Computed values

intermetallic MgAg [R-3m] / DFT-r2SCAN / density of states within about 0.4 eV of the Fermi level 0.290 states/eV per atom
Ge2ScSb3Se4Te4 [C222] / DFT-PBE / density of states within about 0.4 eV of the Fermi level 0.287 states/eV per atom
Ti2ReB2 [P4/mbm], F substituting for B, 12.5% F / DFT (LDA) / density of states within about 0.4 eV of the Fermi level 0.380 states/eV per atom
intermetallic Cu2AlSn [P-6m2], neutral copper antisite on the tin site, 32-atom cell / DFT-PBEsol / density of states within about 0.4 eV of the Fermi level 0.372 states/eV per atom